## Ba12Sb5P2 (No. 12)
r2SCAN+rVV10 results
calculated band gap including spin-orbit coupling: 0.00 eV